Calculated properties

DFT (r2SCAN) gives a thin film exposing the (110) face of Hf3SiN (film thickness ~10 Å, plane indexed on the ordered lattice, Ti replacing the outermost Hf atoms) a density of states N(E) averaged over approximately E_F ± 0.2 eV of 0.536 states/eV per atom, a near-E_F spin polarization of 14.01 % and a max. atomic spin moment m_s of 0.757 Bohr magnetons.
WC predicts that a (101) slab of Hf3Mn2Fe in P4/mmm (11.8-Å-thick slab) has a density of states N(E) averaged over approximately E_F ± 0.2 eV of 0.845 states/eV per atom, a near-E_F spin polarization of -21.57 % and a max. atomic spin moment m_s of 4.114 Bohr magnetons.
DFT (r2SCAN) predicts that a (001) slab of Hf2Ni3Cu4 in C2/m (12.0-Å-thick slab) has a density of states N(E) averaged over approximately E_F ± 0.2 eV of 0.492 states/eV per atom.
r2SCAN+SOC predicts that a two-dimensional crystal of HfTa2TiSe8 in Cm (1-layer) has a density of states N(E) averaged over approximately E_F ± 0.2 eV of 0.452 states/eV per atom.
DFT (PBEsol) gives a (101) film of SrNi4Sn2 (about 8 Å thick, with Pd for the outermost Ni) a density of states N(E) averaged over approximately E_F ± 0.2 eV of 0.693 states/eV per atom.
DFT (r2SCAN) gives a (001) slab of VW5Mo6 in Immm (13.3-Å-thick slab) a density of states N(E) averaged over approximately E_F ± 0.2 eV of 0.605 states/eV per atom.
DFT (r2SCAN) gives Fe4Ni5 in I4/mmm a density of states N(E) averaged over approximately E_F ± 0.2 eV of 0.872 states/eV per atom, a near-E_F spin polarization of -68.64 % and a max. atomic spin moment m_s of 3.051 Bohr magnetons.
optPBE-vdW predicts that a two-dimensional crystal of TiSn2TaS8 in P2/m (2-layer) (remark: doubtful: the cells may differ in a second way, such as a distortion that only some of them made, so their differences needn't come from the stated change) has a density of states N(E) averaged over approximately E_F ± 0.2 eV of 0.183 states/eV per atom.
HISS gives a (100) slab of La4Pd2Ag5 in P2/m (22.1-Å-thick slab) a density of states N(E) averaged over approximately E_F ± 0.2 eV of 0.576 states/eV per atom.
DFT (PBEsol) predicts that a (110) slab of WO2 in Fm-3m (5.2-Å-thick slab) has a density of states N(E) averaged over approximately E_F ± 0.2 eV of 1.029 states/eV per atom.
DFT (LDA) predicts that a (100) slab of rutile-type RuO2 (11.2-Å-thick slab) has a density of states N(E) averaged over approximately E_F ± 0.2 eV of 0.626 states/eV per atom.
hybrid DFT (HSE06) gives TaPd8 in I4/mmm a density of states N(E) averaged over approximately E_F ± 0.2 eV of 0.397 states/eV per atom.
r2SCAN+SOC gives a (11-20) slab of YPd2Sb in P6_3/mmc (11.3-Å-thick slab) a density of states N(E) averaged over approximately E_F ± 0.2 eV of 0.548 states/eV per atom.
r2SCAN+SOC predicts that Sc5PtAu4 in P4/mmm has a density of states N(E) averaged over approximately E_F ± 0.2 eV of 0.585 states/eV per atom.
BEEF-vdW predicts that a thin film exposing the (110) face of MnPt2Al (approx. thickness 12 Å, In instead of the outermost Al) has a density of states N(E) averaged over approximately E_F ± 0.2 eV of 0.399 states/eV per atom, a near-E_F spin polarization of -11.28 % and a max. atomic spin moment m_s of 4.067 Bohr magnetons.
hybrid DFT (HSE06) gives the (001) surface of Rb2TcBr2I4 in C2/m (18.9 Å film) a density of states N(E) averaged over approximately E_F ± 0.2 eV of 0.513 states/eV per atom.